Simulation summary

monoclinic NbSeS [Pm]
functional: PET-MAD-S 1.6 (machine-learned potential)
remark: doubtful: it includes the strain energy of another functional's geometry
mixing enthalpy with respect to R3m NbSe2 and R3m NbS2: -3.053 meV per atom